Computed values

Ag2Al2Y (#129) | HSE06 | computed band gap 0.00 eV
BiO4Sc (#13), (001)-oriented surface, 8.0 Å film | r²SCAN | electron affinity 6.20 eV
Mo4TaW3 (#71), (010)-oriented surface, 8.9 Å film | PBEsol | work function 4.76 eV
Se2Te (#5), sheet, 2 layers | HSE06+D3 | electron affinity 3.52 eV
Hf4RhPd3 (Pm), Co substituting for Pd (site 2 of 3), 1 in 12 | r²SCAN | substitution energy 0.84 eV
Pt3Au (Pm-3m) | MACE-MPA-0 (machine-learned potential) | elastic Debye temperature 205.1 K
CHf4N3 (#164), (10-10)-oriented surface, 10.9 Å film | r²SCAN | work function 3.54 eV
Al13Mg3 (#38), neutral vacancy on the aluminum sublattice (V_{Al}) (site 7 of 7), 32-atom cell, Mg-rich | PBEsol | formation energy 0.94 eV
Se6TaTiZr (#146), sheet, 2 layers | r2SCAN+D3(BJ) | density of states within about 0.2 eV of the Fermi level 0.436 states/eV per atom
AgCu4Ti3 (#25), neutral vacancy on the titanium sublattice (V_{Ti}) (next to 2 Ag, 7 Cu and 3 Ti), 32-atom cell, from the pure elements | HSE06 (remark: doubtful: it includes the strain energy of another functional's geometry) | formation energy 1.38 eV
As8CdSi4Zn3 (#5) | MS1 (remark: doubtful: it includes the strain energy of another functional's geometry) | formation energy -0.16 eV per atom
La8Ge5As (I-4), neutral La vacancy (site 1 of 2), 28-atom cell | BEEF-vdW | density of states within about 0.4 eV of the Fermi level 0.635 states/eV per atom
Cu2NiPt (#139), substitutional iron impurity at the nickel site (Fe_{Ni}), 1 in 8 | PBEsol | substitution energy -0.11 eV
Cs5CuSb2 (#166), (11-20)-oriented surface, 15.9 Å film | HSE06 | mean distance to the nearest neighbour 3.287 Å | distance between the film's outermost nuclei 14.07 Å | shortest distance between two atoms 2.513 Å
F3HMgRb2, (100) film, about 10 Å thick ({100} on the underlying tetragonal axes) | WC | ionization potential 4.41 eV
AlGa3Te2Se2 (P1) | MACE-MPA-0+D3(BJ) (machine-learned potential) | volume 27.3 Å³ per atom